DFT results

When monoclinic RbTlPdF3Br [#6] ((001) biaxial strain, ε = +2%) is calculated with DFT-PBEsol (remark: without LO-TO splitting), the highest phonon wavenumber at q = 0 (without LO–TO splitting) is 504 cm^-1.